formula  space group  case  experiment  theory  remark  work function [eV]
Sr<sub>2</sub>Pt<sub>2</sub>Al<sub>3</sub>(100) slab  #12  4.9 Å film  -  r²SCAN+SOC  doubtful  2.30
Ta<sub>2</sub>Pd(001) slab  #69  12.8 Å film  -  DFT-r2SCAN  -  4.93
Fe(11-20) slab  #191  5.7 Å film  Fe (Im-3m): work function = 4.67 eV  DFT-r2SCAN  doubtful  4.82
Co3Pt2Al  -  (110) film, about 8 Å thick ({110} on the underlying tetragonal axes)  -  SOGGA  -  4.99
Ba<sub>2</sub>Pt<sub>2</sub>Al(10-11) slab  #166  15.0 Å film  -  DFT-r2SCAN  doubtful: the cells may differ in a second way, such as a distortion that only some of them made, so their differences needn't come from the stated change  2.84
ZrAgAl  -  slab model of the (001) surface, about 11 Å thick (on the ordered crystal's own axes), with Cu for the outermost Ag  -  HISS+SOC  -  3.78
MgLaYAg(110) slab  #99  7.9 Å film  -  DFT-HSE06  -  3.21
HfCuGe<sub>2</sub>(101) slab  #129  6.9 Å film  -  DFT-PBEsol  -  4.90
Mg<sub>2</sub>Zr<sub>2</sub>Ti(110) slab  #139  4.3 Å film  -  DFT-HSE06  -  3.58
Zr<sub>2</sub>RuZn(110) slab  #123  9.2 Å film  -  DFT-PBEsol  -  4.12
U<sub>2</sub>Ir<sub>2</sub>Sn(100) slab  #127  7.6 Å film  -  PBEsol+SOC  doubtful  3.36
CaSn<sub>2</sub>  -  slab model of the (10-10) surface, about 12 Å thick, with Ge for the outermost Sn  -  HSEsol  doubtful: this k-mesh is coarse for a metal  4.44